First-principles data

amorphous 2:1:3 indium-gallium-zinc oxide, Ga atom (bonded to 4 O at 1.82 to 1.87 Å), quenched structure 3, no defects
functional: HSE06 on r2SCAN geometries
remark: such values missed their lab check; a learned potential made the glass
C_Q (e²qQ/h) of ⁷¹Ga: -14.6 MHz

sinoite (Si2N2O), Si-site Al adjacent to Si-site B (Al_Si–B_Si), charge -1, spin 1/2, about C1 symmetry, nucleus: Si with 1 O at 1.62 Å and 3 N at 1.70 to 1.77 Å, 1.77 Å from the atom with the most spin
functional: HSE
remark: the isotropic part lacks core polarization
smallest-magnitude principal value of the ²⁹Si hyperfine tensor: 30.1 MHz
²⁹Si hyperfine parameter A_2 (principal values ordered by magnitude): 30.7 MHz
silicon-29 hyperfine interaction along the principal axis of strongest coupling: 31.5 MHz

reaction Hf(MeCp)(NH3)* → Hf(MeCp)(NH2)* + H* on Hf/N-terminated HfN(100)
functional: r2SCAN+rVV10//rev-vdW-DF2
remark: the same calculation in rev-vdW-DF2 missed its lab check; the barrier may be too low, as DFT didn't follow the whole path
barrier height from the adsorbed reactant to the transition state: 0.20 eV

diamond(100)-(2×1) with H on both atoms of every dimer, one each, etch step (*C)2(*CH)CH + Br(g) → (*C)2(*CH)C• + HBr(g) (Br• taking H), lateral cell area of 1.01 nm²
functional: HSE06-D3(BJ)//r2SCAN+rVV10 with a ωB97M-V cluster correction
remark: not checked against measurements; the gas has taken charge in one state, which semilocal DFT tends to put too low; without the halogen atom's spin-orbit coupling
adsorption energy E_ads prior to reaction, with negative values for exothermic adsorption: -0.43 eV

reaction Mo(PhEt)* + O* → Mo* + cyclo[C(CH2CH3)(O)CHCHCHCHCH]* on Mo(321), PhEt: ethylbenzene
functional: harmonic transition-state theory on rev-vdW-DF2
remark: this method missed its lab check on barriers; an adsorbate's ring lies on the surface, and has nearly left its metal; the saddle is only one stage's, and another may be higher; the barrier may be too low, as DFT didn't follow the whole path; DFT didn't follow the whole path
log10 of the forward rate coefficient in s⁻¹ per surface site at 200 °C, for unit coverages of the reactants: -13.9
log10 of the forward rate coefficient in s⁻¹ per surface site at 300 °C, for unit coverages of the reactants: -9.2
log10 of the forward rate coefficient in s⁻¹ per surface site at 400 °C, for unit coverages of the reactants: -6.0

quartz (SiO2) in #154, Si-site Ga adjacent to Si-site Zr (Ga_Si–Zr_Si), N↑ − N↓ equivalent to 2 μB at q = +1 and 1 μB at q = 0, higher-lying local minimum at q = 0
functional: HISS
remark: it has rearranged away from the named sites; the same atoms are lower as another defect; such values missed their lab check
Franck–Condon relaxation energy in charge state 0 after a vertical transition from charge state +1: 2.70 eV

amorphous indium zinc oxide with an atomic In:Zn ratio of 1:2, O atom (bonded to 1 In and 3 Zn; 3.39 Å from the defect) at an O vacancy with one H 3.9 Å away (charge -1; as H on metal; the missing O was bonded to 1 In and 3 Zn; the metals nearest to the vacant site are In at 1.7 Å, Zn at 1.8 Å, In at 2.4 Å, In at 2.5 Å and Zn at 3.2 Å)
functional: r²SCAN
remark: such values missed their lab check; a learned potential made the glass; it may ionize in a larger cell; metals trap two of the electrons, and in HSE06 such forms are almost never as stable as charge +1; includes a lasting rearrangement of the glass
nuclear quadrupole coupling constant C_Q of ¹⁷O: 2.56 MHz
electric field gradient asymmetry parameter: 0.50

CuCl(110) facet, ligand transfer Cl* + Zn(C2H5)2 → C2H5* + ZnCl(C2H5), which hands C2H5 to a top Cu atom (originally bonded to 3 Cl), lateral cell area of 1.60 nm²
functional: ωB97M-V//r2SCAN+rVV10
remark: not checked against measurements; the whole slab distorted, so it may not be the real surface
ΔE_rxn (separated reactants → separated products, lowest-energy surface configuration found): 0.22 eV

FeF3(01-12) (5-fold-coordinated site), reaction Fe(acac)2* + F* → Fe vacancy + FeF(acac)2(g) at a top Fe atom (originally bonded to 5 F), lateral cell area of 1.33 nm²
functional: r2SCAN+rVV10
remark: not checked against measurements; a state may be metastable; crowded by its periodic images
desorption energy of the etching product: 4.42 eV

isolated Co atom on Rh(111) precovered with 1/4 monolayer of Cl
functional: transition-state theory on PBEsol
remark: not checked against measurements; the added element's arrangement is assumed; the prefactor is assumed, and may be tenfold off
single-path hopping rate in the most favorable direction at 25 °C: 5.5e+06 s⁻¹
single-path hopping rate in the most favorable direction at 100 °C: 1.1e+08 s⁻¹
single-path hopping rate in the most favorable direction at 250 °C: 3.9e+09 s⁻¹
single-path hopping rate in the most favorable direction at 400 °C: 2.9e+10 s⁻¹

ZrN in #225, Ir hopping between interstitial positions
functional: r²SCAN
remark: not checked against measurements
3D migration barrier: 1.20 eV
solution energy at the highest saddle point, relative to bulk Ir: 9.60 eV
true interstitial energy above the ground-state configuration on a host lattice site: 0.83 eV
E_m for the direct interstitial mechanism, solute never residing on a host site: 0.37 eV

bilayer of GaSe-type GaInTe2 (Te-Ga-In-Te from the bottom) in AbbA CaaC stacking, sites labeled bottom to top, uppercase for anions and lowercase for cations
functional: optB86b-vdW
remark: not checked against measurements
valence band maximum with respect to the top-surface vacuum level: -5.222 eV
CB edge position vs. top vacuum level: -4.385 eV

CoSi2 in #225, W interstitial adjacent to a Co-site vacancy (W_i–V_Co), in a hole beside the vacant site
functional: LAK + defect scattering theory
remark: not checked against measurements
specific residual resistivity (dilute limit): 24.2 μΩ cm per at.%

AlN, Al-site Ga adjacent to Al-site Hf (Ga_Al–Hf_Al), charge 0, spin 1/2, about C1 symmetry, nucleus: Ga with 4 N at 1.93 to 1.95 Å, part of the defect, 3.14 Å from the atom with the most spin
functional: PBEsol on HSE06 geometries
remark: rough, as it's sensitive to the k-mesh; the isotropic part lacks core polarization
⁶⁹Ga isotropic hyperfine coupling: -13.0 MHz
axial hyperfine coupling constant b of ⁶⁹Ga (with A∥ = a + 2b): -1.03 MHz

first intermediate in the aqueous cleavage of the Si-O bond of Si(NH2)(OH)2-OSiH3 (a cluster model of silicon oxynitride) by H2F3⁻, 3 further explicit waters, etchant at 1 mol/L, associative path; at this point: adduct
functional: ωB97M-V/SMD//B3LYP-D4
bond order (Wiberg) of the Si–O linkage to the departing fragment: 0.66
IAO-derived charge of the silicon center: 1.89 e
partial charge on the leaving oxygen from intrinsic atomic orbital analysis: -1.03 e
Wiberg bond index of the newly formed Si–F bond: 0.50

aqueous cleavage of the Si-O bond in Si(OH)3-OH by H2O with help from H3PO4, extra explicit H2O: 3, etchant: 1 M, path: second alternative to the lowest found, mechanism: associative
functional: PBE0-D3(BJ)/SMD//B3LYP-D4
remark: this method missed its lab check
Gibbs energy of activation at 25 °C taken as the largest increase from the reactants or any preceding minimum: 75.7 kJ/mol

baddeleyite (ZrO2), Zr-site Si adjacent to an O-site vacancy (Si_Zr–V_O), charge -1, spin 1/2, on the O site with 3 Zr at a mean 2.09 Å, about C1 symmetry, nucleus: Si with 2 O at 1.69 to 1.72 Å and 1 Zr at 2.77 Å, part of the defect and with the most spin
functional: r2SCAN on HSE06 geometries
remark: the isotropic part lacks core polarization
isotropic ²⁹Si hyperfine parameter A_iso: -726 MHz
b(²⁹Si) (A∥ = a + 2b): -60.1 MHz

amorphous Ga-Zn oxide (Ga:Zn = 1:1), O atom (neighbours Ga at 1.81 Å (which has 4 O), Ga at 1.81 Å (4 O), Zn at 2.07 Å (4 O); 3.29 Å from the defect) at an O vacancy (charge +2; the missing O was bonded to 2 Ga and 1 Zn; nearest metals Ga at 1.6 Å, Ga at 2.0 Å, Zn at 2.0 Å, Zn at 3.0 Å and Zn at 3.4 Å)
functional: r²SCAN
remark: not checked against measurements; a learned potential made the glass; includes a lasting rearrangement of the glass; without the cell's charged background, about 0.2 eV higher per unit of positive charge; with the core hole its sign may differ
initial-state O 1s core-level shift (CLS) from the mean O binding energy in the defect-free film: -0.48 eV
initial-state oxygen 1s core-electron binding energy minus that of the same atom without the defect: -0.65 eV

GaP, Ga-site Cd adjacent to a P-site vacancy (Cd_Ga–V_P), charge 0, atom: Cd with 3 P at 2.65 to 2.66 Å and 3 Ga at 3.12 to 3.28 Å, part of the defect
functional: r²SCAN
QTAIM atomic charge of Cd in the ground state: 0.37 e

monoclinic HfO2 in P21/c, Lu on Hf's site next to Ti on Hf's site, charge +1, spin 1, about C1 symmetry
functional: HSE
integrated spin density summed over all Hf sites: -0.06 electrons
integrated spin density summed over all Lu sites: 0.00 electrons
integrated spin density summed over all O sites: 2.10 electrons
integrated spin density summed over all Ti sites: -0.04 electrons

dissociation of HCO* into CH* and O* on the Si-terminated Mo3Si(110) surface precovered with 17.7 Si atoms/nm², simulation cell of 1.35 nm² in the surface plane
functional: RPBE//rev-vdW-DF2
remark: the surface itself rearranges; an adsorbed state may be short-lived; the search may have missed a lower arrangement of the layer
reverse barrier referenced to the products adsorbed separately: 2.40 eV

amorphous 1:4:1 indium-gallium-zinc oxide, O atom (neighbours Ga at 1.87 Å (which has 4 O), Ga at 2.04 Å (6 O), In at 2.08 Å (5 O)), defect-free, melt-quenched sample 2, broadened by 1 eV, energy scale aligned to the experimental peak of ZnO
functional: LAK with a full core hole on r2SCAN geometries
remark: such values missed their lab check; a learned potential made the glass
onset energy of the oxygen K-edge NEXAFS spectrum at the 0.25 Mb level: 531.98 eV
O K-edge XAS centroid (528–548 eV): 538.48 eV
1st peak energy in O K-XANES (of 3 peaks): 535.3 eV
photon energy of O K-edge absorption peak 2 of 3: 539.0 eV
O K-edge absorption peak energy (3rd of 3 peaks): 543.8 eV

Si-terminated NiSi2(111) with 10.4 Si per nm² preadsorbed plus adsorbed atomic Cl, simulation cell of 1.15 nm² in the surface plane
functional: rev-vdW-DF2
remark: this method missed its lab check on clean surfaces
adsorption energy ΔE_ads (exothermic negative): -3.74 eV
change in E_ads with respect to the pristine surface (positive = less strongly bound): -0.16 eV

F-43m phase of InAs with Hg-for-In substitution at 6.25% of the In positions (doping level 1.1×10²¹ cm⁻³), neutral dopant repeated periodically, cell clamped at the dopant-free r2SCAN+rVV10 lattice, SO coupling ignored
functional: HSE06 on r2SCAN geometries
remark: not checked against measurements
E_V − E_F (undoped host with the same number of holes in jellium): 0.299 eV